ScHf4N4 [I4/m], (100) surface by r2SCAN meta-GGA → workfunction 2.88 eV
Nb₂Ni [P4₂/mnm], (100) face by r2SCAN meta-GGA → workfunction 4.37 eV